DFT results

At the rVV10 level, AlGa3S4I4 (Cm) shows an effective mass of electrons of 0.28 m_0. According to TASK, Co2BiAsS2 (P21) (on the lattice of Ir2BiAsS2) (remark: doubtful) has an effective mass of electrons of 2.12 m_0.